SnMgBaSe4 [P4/nbm, tetragonal] by GGA-PBEsol (remark: without LO-TO splitting) => top zone-centre optical mode 314 cm^-1
Ta3Se [Pm-3n] by GGA-PBEsol => atomic volume 16.8 Å^3/atom
GaInAsSb [P21/m, monoclinic], using the InGaPSb cell parameters by PET-MAD-S 1.6 (machine-learned potential) => lowest zone-center optical phonon frequency (negative if imaginary) 18.91 cm^-1
PtNi2Co6Ti3 [C2/m, monoclinic] by PBEsol+DMFT => long-time d-shell moment in the paramagnet (maximum over sites) 0.428 μB, largest instantaneous d-electron local moment 1.611 μB, quasi-particle mass in units of the bare band mass 1.718